DFT results

## Fe10O11F9 (space group Pm)
r2SCAN+U results
average atomic basin volume of iron from Bader analysis: 7.6 Å^3
average atomic basin volume of oxygen from Bader analysis: 12.9 Å^3
average atomic basin volume of fluorine from Bader analysis: 12.3 Å^3

## Ba5Mg4Au4 (space group I4/m)
r²SCAN results
average atomic basin volume of barium from Bader analysis: 32.7 Å^3
average atomic basin volume of magnesium from Bader analysis: 12.3 Å^3
average atomic basin volume of gold from Bader analysis: 46.8 Å^3

## V7Te12 (space group C2/m)
r2SCAN+rVV10 results
average atomic basin volume of vanadium from Bader analysis: 11.9 Å^3
average atomic basin volume of tellurium from Bader analysis: 32.8 Å^3

## C18H26CuN4O4 (space group P-1)
r2SCAN+rVV10 results
average atomic basin volume of nitrogen from Bader analysis: 12.1 Å^3
average atomic basin volume of hydrogen from Bader analysis: 6.0 Å^3
average atomic basin volume of copper from Bader analysis: 11.4 Å^3
average atomic basin volume of carbon from Bader analysis: 9.3 Å^3
average atomic basin volume of oxygen from Bader analysis: 16.3 Å^3

## AgZnSb (space group Aem2)
r²SCAN results
average atomic basin volume of silver from Bader analysis: 23.3 Å^3
average atomic basin volume of zinc from Bader analysis: 16.2 Å^3
average atomic basin volume of antimony from Bader analysis: 29.9 Å^3

## AgMgSe2 (space group P4/mmm)
r²SCAN results
average atomic basin volume of silver from Bader analysis: 17.6 Å^3
average atomic basin volume of magnesium from Bader analysis: 6.2 Å^3
average atomic basin volume of selenium from Bader analysis: 29.2 Å^3

## Y2PtSi2 (space group C2/m)
r²SCAN results
average atomic basin volume of yttrium from Bader analysis: 15.7 Å^3
average atomic basin volume of platinum from Bader analysis: 25.5 Å^3
average atomic basin volume of silicon from Bader analysis: 21.5 Å^3

## Y3Rh2Pd (space group P4/mmm)
r²SCAN results
average atomic basin volume of yttrium from Bader analysis: 14.9 Å^3
average atomic basin volume of rhodium from Bader analysis: 25.9 Å^3
average atomic basin volume of palladium from Bader analysis: 26.1 Å^3

## Pd5Pt6Ag (space group Immm)
r²SCAN results
average atomic basin volume of palladium from Bader analysis: 14.0 Å^3
average atomic basin volume of platinum from Bader analysis: 16.5 Å^3
average atomic basin volume of silver from Bader analysis: 13.7 Å^3

## La2TiRh3As4 (space group P-4m2)
r²SCAN results
average atomic basin volume of lanthanum from Bader analysis: 21.3 Å^3
average atomic basin volume of titanium from Bader analysis: 11.9 Å^3
average atomic basin volume of rhodium from Bader analysis: 19.3 Å^3
average atomic basin volume of arsenic from Bader analysis: 19.7 Å^3

## Sr4Ca3Sn3N2 (space group Cmmm)
r²SCAN results
average atomic basin volume of strontium from Bader analysis: 20.5 Å^3
average atomic basin volume of calcium from Bader analysis: 15.7 Å^3
average atomic basin volume of tin from Bader analysis: 51.2 Å^3
average atomic basin volume of nitrogen from Bader analysis: 21.5 Å^3

## Li4Cu3O6 (space group Cm)
r²SCAN results
average atomic basin volume of lithium from Bader analysis: 3.0 Å^3
average atomic basin volume of copper from Bader analysis: 11.0 Å^3
average atomic basin volume of oxygen from Bader analysis: 14.5 Å^3